Calculated properties

- ordered InSe0.5S0.5 [Pmn21], (100) facet, 8.2 Å thin film: r2SCAN VBM depth below vacuum 6.0 eV
- YMn6Sn4Ge2 [P6/mmm]: PBE enthalpy of formation -0.2 eV/atom
- SnGeS2 [Pmc21], sheet, 3 layers: LDA (remark: doubtful) VBM depth below vacuum 4.2 eV
- Sn3Si4Ge [Cm]: PBE average volume per atom 26 Å³ per atom
- ZrTi2SnTe8 [P2/m], sheet, 2 layers: LDA WF 5.2 eV
- Pt2Ni3Cu, (001) surface slab, ~12 Å thick ({101} of the parent tetragonal lattice), outermost Ni replaced by Co: PBEsol magnetization M 0.5 μ_B/atom
- BiSbTe3 [R3m], atomically thin sheet, 3 ML: r2SCAN (remark: doubtful) VBM depth below vacuum 4.7 eV
- TiGeO4 [Cmmm]: PBE+U hole effective mass (harmonic mean over directions) 1.733 m_e